Calculated properties

Crystal; Symmetry; Case; Theory; Result; experiment
hcp Re; -; (11-20) in-plane biaxial strain of +3%; DFT (r2SCAN); lowest ω_opt(Γ) (< 0 if imaginary) -65.63 cm⁻¹; -
TaSe2; -; sheet; DFT (LDA); lowest ω_opt(Γ) (< 0 if imaginary) 136.2 cm⁻¹; -
tetragonal GeS2; I-42d; -; DFT (LDA); "lowest ω_opt(Γ) (< 0 if imaginary) 92.34 cm⁻¹; orientationally averaged electronic relative permittivity εr,∞ 6.670; long-wavelength index of refraction (isotropic average) 2.583; birefringence n∥ − n⊥ relative to the optic axis 0.086"; GeS2 (amorphous): refractive index 2.2 (at 589 nm)
LiInO2; I41/amd; (100) in-plane biaxial strain of +1.2%; DFT (PBEsol); "lowest ω_opt(Γ) (< 0 if imaginary) 132.7 cm⁻¹; orientationally averaged electronic relative permittivity εr,∞ 4.414; long-wavelength index of refraction (isotropic average) 2.101"; -
ordered K0.5Rb0.5Au; Fm-3m; -; MACE-MPA-0 (machine-learned potential); lowest ω_opt(Γ) (< 0 if imaginary) 23.65 cm⁻¹; -
TiSTe; -; 2D slab, both in-plane lattice constants changed by -2%; DFT (PBE); lowest ω_opt(Γ) (< 0 if imaginary) 116.1 cm⁻¹; -
Ta3Sn; Pm-3n; -; MACE-MPA-0 (machine-learned potential); lowest ω_opt(Γ) (< 0 if imaginary) 60.10 cm⁻¹; -
wurtzite AlSb; -; +2.25% equibiaxial strain in (0001), other strain components zero; DFT (LDA); lowest ω_opt(Γ) (< 0 if imaginary) 47.25 cm⁻¹; -
RuRhNiAl; F-43m; -; PET-OMat-S (machine-learned potential); lowest ω_opt(Γ) (< 0 if imaginary) 160.0 cm⁻¹; -
hexagonal-diamond Ge; P63/mmc; (0001) in-plane biaxial strain of -1.2%; DFT (PBEsol); lowest ω_opt(Γ) (< 0 if imaginary) 46.28 cm⁻¹; -
InGa2SbAs2; P3m1; -; DFT (r2SCAN); lowest ω_opt(Γ) (< 0 if imaginary) 41.78 cm⁻¹; -
CdF2; Pbcn; -; DFT (PBE); "lowest ω_opt(Γ) (< 0 if imaginary) 65.36 cm⁻¹; orientationally averaged electronic relative permittivity εr,∞ 2.590; long-wavelength index of refraction (isotropic average) 1.609"; "CdF2 (Fm-3m): refractive index 1.56 (at 589 nm, 298 K); CdF2 (fluorite, Fm-3m): electronic permittivity 2.4"
half-Heusler HfCoBi; -; -; DFT (PBEsol); "lowest ω_opt(Γ) (< 0 if imaginary) 151.1 cm⁻¹; orientationally averaged electronic relative permittivity εr,∞ 19.76; long-wavelength index of refraction (isotropic average) 4.445; birefringence n∥ − n⊥ relative to the optic axis 0.000"; -
SnSi5C4Ge2; P3m1; -; SevenNet-0 (machine-learned potential); lowest ω_opt(Γ) (< 0 if imaginary) 47.51 cm⁻¹; -
Cu3Au-type Au3Li; -; -; DFT (PBEsol); lowest ω_opt(Γ) (< 0 if imaginary) 93.12 cm⁻¹; -
SbSBr; Pnma; (001) in-plane biaxial strain of +1.5%; PBE+D3(BJ); "lowest ω_opt(Γ) (< 0 if imaginary) 25.99 cm⁻¹; orientationally averaged electronic relative permittivity εr,∞ 8.617; long-wavelength index of refraction (isotropic average) 2.936"; -
In2GaAlO6; P-6m2; -; DFT (PBEsol); "lowest ω_opt(Γ) (< 0 if imaginary) 87.22 cm⁻¹; orientationally averaged electronic relative permittivity εr,∞ 4.232; long-wavelength index of refraction (isotropic average) 2.057; birefringence n∥ − n⊥ relative to the optic axis -0.022"; -
ordered Hf0.5Ti0.5O2; Cm; -; DFT (r2SCAN); "lowest ω_opt(Γ) (< 0 if imaginary) 58.68 cm⁻¹; orientationally averaged electronic relative permittivity εr,∞ 4.504; long-wavelength index of refraction (isotropic average) 2.122"; Hf0.5Ti0.5O2 (orthorhombic, Pbcn): refractive index 2.2 (film, at 550 nm, annealed, XPS Hf:Ti 0.38:0.62)
NiTi2; Fm-3m; -; DFT (PBE); lowest ω_opt(Γ) (< 0 if imaginary) 220.3 cm⁻¹; -
zinc-blende GaAs; -; under uniaxial strain of +2% in the [111] direction; vdW-DF-cx; lowest ω_opt(Γ) (< 0 if imaginary) 250.8 cm⁻¹; -
Co3Au3Al2; Fmmm; -; EAM (force field); lowest ω_opt(Γ) (< 0 if imaginary) 49.72 cm⁻¹; -
LiNbO2; P63/mmc; +3% biaxial strain in the (0001) plane; DFT (PBEsol); lowest ω_opt(Γ) (< 0 if imaginary) 65.37 cm⁻¹; -
ordered TiSi0.5Ge0.5; P2/m; -; DFT (PBE); lowest ω_opt(Γ) (< 0 if imaginary) 81.34 cm⁻¹; -
Cd2Mn2SeTe3; P3m1; -; SevenNet-l3i5 (machine-learned potential); lowest ω_opt(Γ) (< 0 if imaginary) 26.46 cm⁻¹; -